{"compound": "MoZn3", "space_group": "#221", "method": "r²SCAN", "modulus of elasticity in shear [GPa]": 89, "Young's modulus [GPa]": 223}
{"compound": "BiFe(BO3)2", "space_group": "#148", "method": "r²SCAN+U", "modulus of elasticity in shear [GPa]": 68, "Young's modulus [GPa]": 178}